First-principles data

| crystal | space group | theory | calculated minimum direct band gap [eV] |
|---|---|---|---|
| Pb3Zn2Se2Te3 | R3m | HSE | 1.213 |